First-principles data

Q: What does r2SCAN give for La2ZnGa7 (P-4m2, No. 115)?
A: The permittivity at 633 nm (ε1) is -5.0 and the permittivity at 633 nm (ε2) is 28.

Q: What does r2SCAN give for LaIrSbO6 (P312, No. 149)?
A: The hole mass (in the ab plane) is 2.9 m_e and the hole mass (along c) is 4.2 m_e.

Task: estimate the r2SCAN result for Nb4Al2C (Fd-3m, No. 227).
Answer: interband ε2 (0.5 eV) 67, interband ε2 (0.75 eV) 67, interband ε2 (1 eV) 44, interband ε2 (1.25 eV) 39, interband ε2 (1.5 eV) 34 and interband ε2 (2 eV) 22

Q: What does r2SCAN give for CaYRh2 (P4/mmm, No. 123)?
A: The width of hyperbolic range is 0.00 eV and the mean interband ε2 from 800 to 2500 nm is 25.

Task: estimate the r²SCAN+rVV10 shifted to the HSE06 gap result for AgPbH2Cl8 (P-1, No. 2).
Answer: theoretical onset above band gap 0.03 eV, onset of direct absorption at 10 per μm 1.72 eV, direct absorption at 589 nm 0.15 per μm and efficiency of an ideal solar cell 0.5 μm thick by direct absorption 19.6 %

Q: What does r2SCAN give for Eu3Ir2H12 (P-3m1, No. 164)?
A: The electrons per atom (filled shells, Eu 5d) is 1.3, the band centre from the valence band top (filled shells, Eu 5d) is -5.16 eV, the electrons per atom (filled shells, Eu 4f) is 6.9, the band centre from the valence band top (filled shells, Eu 4f) is -0.22 eV, the electrons per atom (filled shells, Ir 5d) is 7.9 and the band centre from the valence band top (filled shells, Ir 5d) is -4.54 eV.

Q: What does r2SCAN give for La4YMg5 (P4/mmm)?
A: The nearest neighbours (Y–Mg) is 3.31 Å and the nearest neighbours (La–Mg) is 3.43 Å.

Task: estimate the r2SCAN result for V6FeGa (Pm-3, No. 200).
Answer: site moments (V) 0.29 μB and site moments (Fe) -1.78 μB

Task: estimate the r2SCAN result for MgZr3Mn2 (P4/mmm, No. 123).
Answer: bulk modulus 74 GPa

Task: estimate the r2SCAN result for Rb2AgF3 (C2/c, No. 15).
Answer: volume 21.6 Å³/atom

Task: estimate the r2SCAN result for ordered Mg0.5Cd0.5PuO4 (Cmmm, No. 65).
Answer: distance to the next valence band of its spin 0.13 eV

Task: estimate the r²SCAN+rVV10 result for Cs3NaPt2(CN)8·3H2O (C2/c, No. 15).
Answer: mean Bader basin volume (H) 2.3 Å³